DFT results

crystal; space group; case; method; remark; result
(0001)-oriented wurtzite-phase ZnO, surface-hydroxylated to 5.6 bridging OH groups/nm²; -; "surface O atom (bonded to 2 H and Zn; donating an H bond to O; 0.6 Å above the adsorbate-free surface's top heavy atom) beside reacted trisilylamine (split into H8NSi3 (on O and Zn) and H (on Zn)), coverage 0.92 × 10¹⁴ cm⁻²"; r²SCAN+rVV10; "the slab has an unscreened polarization field; other products may be lower"; "O-H bond length (min) 0.96 Å; distance from O to its farthest bonded H neighbor 1.02 Å; internuclear distance of the oxygen-zinc bond 2.06 Å; H-to-acceptor separation in the H bond donated to oxygen 1.56 Å"
fluorinated α-Al2O3 (0001) surface with an F coverage of 10.2 nm⁻²; -; reaction Al(OH)* + F* + H2O(g) → Al(OH)2* + HF(g) at a top Al atom (originally bonded to 3 F and 3 O), reconstructed surface, 1.37 nm² cell; RPBE//r²SCAN+rVV10; "not checked against measurements; the surface has many rebuilt forms, and lower ones may exist"; reaction energy of ligand uptake 0.19 eV
near-interface In vacancy at HfO2 on In-terminated InAs(001); -; 3.5 Å into the InAs from interface 2, the lower cation-terminated (001) face of InAs against HfO2, at a site bonded to 4 As; DFT-HSE06; "one site in one model; not converged with the cell's size; this method missed its lab check"; effective electron correlation energy, U_eff, of the defect in charge state -1 0.78 eV
HfZrO4; Pc; Si on Hf's site next to W on Hf's site, polar orthorhombic phase, Hf and Zr in alternate (001) planes, charge 0, spin 1, about C1 symmetry, nucleus: O with 1 W at 1.97 Å and 2 Zr at 2.01 to 2.11 Å, 1.97 Å from the atom with the most spin; PBEsol on HSE06 geometries; -; "¹⁷O Fermi contact term 2.59 MHz; anisotropic part b of the ¹⁷O hyperfine interaction (A∥ = a_iso + 2b) -2.47 MHz; ¹⁷O C_Q -2.27 MHz; net spin within the atom's Voronoi cell 0.073 electrons"
uncharged 180° domain wall in the SnS-prototype GeS monolayer; -; at -2% strain along the armchair axis with the other axis held, started between two rows, two walls per 6 cells; DFT-PBEsol; "not checked against measurements; the wall may be at a saddle, and functionals differ widely"; "domain wall energy (negative if stripe domains are favored) 42.65 meV/Å; max. polar off-centering between DWs divided by the monodomain value 0.67"
4H-SiC; P6_3mc, #186; P dopant on a C site adjacent to a missing C atom, hk configuration on C sites, total magnetic moment 0 μ_B for q = +1 and 1 μ_B for q = 0; DFT-HSE06; one charge is never the lowest (negative U); "total mass-weighted distortion ΔQ (+1/0) 2.02 amu^½ Å; maximum atomic displacement between charge states +1 and 0 0.25 Å"
reaction MoCp(CO)2(NO)* → MoCp(CO)2* + NO* on Mo(110) precovered with 6.8 O per nm²; -; in-plane cell area 1.75 nm²; harmonic transition-state theory on RPBE//rev-vdW-DF2; "only an estimate, as no saddle converged; may be too fast, as any rise to the separated fragments isn't counted"; log10(reaction probability per collision from the gas) at 300 °C, site blocking by the layer ignored 0.0
CH3CH(CH3)OH* → CH3CH(CH2)OH* + H* on Ru(0001) precovered with 5.9 CH3/nm²; -; in-plane cell area 1.02 nm²; harmonic transition-state theory on rev-vdW-DF2; "this method missed its lab check on clean surfaces' barriers; may be too fast, as any rise to the separated fragments isn't counted"; "200 °C forward rate constant, log10(k/s⁻¹) 3.7; 300 °C forward rate constant, log10(k/s⁻¹) 5.2; 400 °C forward rate constant, log10(k/s⁻¹) 6.2"
(111) surface of iridium with 25% of its fcc hollows occupied by oxygen in a 2×2 superstructure; -; "O atom (in C3CoNO4; bonded to C; O-C 1.13 Å) of reacted Co(CO)3(NO) (split into C2CoNO3 (on Ir) and CO (on Ir and O)), coverage 0.98 × 10¹⁴ cm⁻²"; RPBE ΔSCF on r²SCAN+rVV10 geometries; "not checked against measurements; other products may be lower; a charge-transfer final state, so the main line may lie higher"; ΔBE(O 1s) vs. O bonded to C in Co(CO)3(NO)(g) (adsorbate-free surface work function Φ added) -1.65 eV
H-covered Si(100)-p(2×1) with all dimers doubly occupied (one H per dimer Si); -; "C atom (in C5H7NiO2; bonded to 3 H and C; one of 2 alike) of the adsorbed product of the step Si-H* + Ni(acac)2 → Si-Ni(acac)* + Hacac, coverage 0.85 × 10¹⁴ cm⁻²"; HSE06 ΔSCF on r²SCAN+rVV10 geometries; "not checked against measurements; the product may have lower forms"; core-level C 1s binding-energy shift (relative to C bonded to 3 H and C in gaseous Ni(acac)2) -0.82 eV
GaP; F-43m; In on Ga's site at the P core of the perfect 60° dislocation, Burgers vector 1/2⟨110⟩, line along ⟨110⟩, glide plane (111), core structure: glide set, with a 5/7 ring and a single period, one defect per 15.4 Å of line; DFT-r2SCAN; this method missed its lab check in Si; "defect–dislocation binding energy at E_F = E_V + 0.38 eV, positive for attraction 0.56 eV; defect–dislocation binding energy at E_F = E_V + 1.11 eV, positive for attraction 0.56 eV"
all-amorphous Al2O3-on-SiO2 stack; -; "Si atom (bonded to 4 O at 1.61 to 1.66 Å; bonded to the added O; 1.7 Å into the amorphous SiO2 from the interface) at interstitial O (charge -2; 0.4 Å into the amorphous SiO2 from the interface) in a stack"; r²SCAN ΔSCF on HSE06 geometries; "atoms' shifts narrowly missed their lab check; one small model of the interface; includes a wider rearrangement of the stack; atoms move off their sites; a lower structure may be missing; the frozen core made Si's shifts 12% too large in test molecules"; defect-induced shift in the Si 2p binding energy of the same atom -0.80 eV